Computed values

We ran r2SCAN on TiYSbO₆ in P312 and found that its density is 5.23 g/cm³, its energy above competing phases is 20 meV/atom and its cohesive energy is 6.00 eV/atom.

We ran r2SCAN on CaB₂C₆ in Cmmm and found that its density is 2.15 g/cm³, its energy above competing phases is 26 meV/atom, its cohesive energy is 6.91 eV/atom and its states at Fermi level is 0.00 per eV per atom.

When HgBaO₂ in R3̄m is calculated with r2SCAN+rVV10, the density is 6.56 g/cm³, the energy above competing phases is -130 meV/atom and the cohesive energy is 3.94 eV/atom.

When Be₂CuCa₂P₃ in P6₃/mmc is calculated with r2SCAN+rVV10, the density is 3.12 g/cm³, the energy above competing phases is 26 meV/atom, the cohesive energy is 4.26 eV/atom and the states at Fermi level is 0.05 per eV per atom.

We ran r2SCAN+rVV10 on Y5Sb4S in I4/m and found that its density is 5.75 g/cm³, its energy above competing phases is 23 meV/atom, its cohesive energy is 5.16 eV/atom and its states at Fermi level is 0.21 per eV per atom.

When Co₂Er₅Te₂ in Cmcm is calculated with r2SCAN+rVV10, the density is 9.44 g/cm³, the energy above competing phases is -9 meV/atom and the states at Fermi level is 0.48 per eV per atom.

When La₄GeTe₃ in Cmmm is calculated with r2SCAN+rVV10, the density is 6.33 g/cm³, the energy above competing phases is 3 meV/atom, the cohesive energy is 5.27 eV/atom and the states at Fermi level is 0.42 per eV per atom.

We ran r2SCAN on NiRe₃Ti₄ in Im3̄m and found that its density is 11.50 g/cm³, its energy above competing phases is 31 meV/atom, its cohesive energy is 6.19 eV/atom and its states at Fermi level is 0.79 per eV per atom.

When TiSc₂N₃ in C2/m is calculated with r2SCAN, the density is 4.69 g/cm³, the energy above competing phases is 4 meV/atom, the cohesive energy is 6.62 eV/atom and the states at Fermi level is 0.24 per eV per atom.

We ran r2SCAN on Li2MgO2 in P-3m1 and found that its density is 2.77 g/cm³, its energy above competing phases is 31 meV/atom and its cohesive energy is 4.45 eV/atom.

When VZrO₄ in I4₁/a is calculated with r2SCAN+U, the density is 5.35 g/cm³ and the energy above competing phases is 29 meV/atom.

We ran r2SCAN on TaTi₄C₄ in I4/m and found that its density is 6.78 g/cm³, its energy above competing phases is 55 meV/atom, its cohesive energy is 7.23 eV/atom and its states at Fermi level is 0.43 per eV per atom.

When Bi₂CaTe₄ in R3̄m is calculated with vdW-DF3-opt2, the density is 6.75 g/cm³ and the energy above competing phases is 24 meV/atom.

We ran rev-vdW-DF2 on ordered AgTe₀.₅S₁.₅ in Cc and found that its density is 5.46 g/cm³ and its energy above competing phases is 8 meV/atom.

In experiments on Ga2S3 (Cc), the cohesive energy is 3.92 eV per atom (heats of formation). In experiments on Ga2S3 (β), the density is 3.63 g/cm³ (300 K). When Ga2S3 in R-3c is calculated with r2SCAN, the density is 4.30 g/cm³, the energy above competing phases is 181 meV/atom and the cohesive energy is 3.54 eV/atom.

When Ga₄CdSb₄Se in R3m is calculated with r2SCAN+rVV10, the density is 5.59 g/cm³, the energy above competing phases is 7 meV/atom and the cohesive energy is 3.04 eV/atom.